Computed values

DFT-LDA gives a two-dimensional crystal of InBr3 (indium(III) bromide) in C2/m, monoclinic (number of layers: 1) (remark: doubtful) an electron effective mass m* of 0.73 m0.
DFT (PBE) predicts that Cu2AgTeS3Cl in Cm, monoclinic (remark: doubtful) has an electron effective mass m* of 0.42 m0.
SCAN predicts that Mg4AsCl5 in P-62m has an electron effective mass m* of 0.32 m0.
r2SCAN meta-GGA predicts that a two-dimensional crystal of WSSe in P-3m1, trigonal (number of layers: 1) (remark: doubtful) has an electron effective mass m* of 0.36 m0.
DFT (PBEsol) predicts that SiC3O8 in C2, monoclinic has an electron effective mass m* of 2.66 m0.
r2SCAN+D3(BJ) predicts that Sn2GeS2Se4 in Cm has an electron effective mass m* of 0.30 m0.
DFT (PBE) gives Sc2InAl3N6 in P31m an electron effective mass m* of 0.34 m0.
r2SCAN meta-GGA predicts that MgZn4S3O2 in Imm2, orthorhombic has an electron effective mass m* of 0.22 m0.